First-principles data

Task: estimate the r2SCAN result for CuPd (No. 221) (under uniaxial tension along [111], all other stress components relaxed).
Answer: d(Cu–Pd) of the most stretched bond at tensile strain ε = 0% 2.581 Å, d(Cu–Pd) of the most stretched bond at tensile strain ε = 1% 2.607 Å, d(Cu–Pd) of the most stretched bond at tensile strain ε = 2.5% 2.645 Å, d(Cu–Pd) of the most stretched bond at tensile strain ε = 5% 2.710 Å and d(Cu–Pd) of the most stretched bond at tensile strain ε = 7.5% 2.774 Å